Calculated properties

monoclinic HfO2 [No. 14], Sn_Hf-N_O pair, charge +2, spin 1/2, on the O site with 3 Hf at a mean 2.08 Å, about C1 symmetry, nucleus: Hf with 7 O at 2.05 to 2.26 Å, 3.06 Å from the atom with the most spin by PBEsol on HSE06 geometries (remark: the isotropic part lacks core polarization) -> isotropic hyperfine coupling constant of ¹⁷⁷Hf 19.3 MHz, axial part (A∥ − A_iso)/2 of the ¹⁷⁷Hf hyperfine tensor 1.86 MHz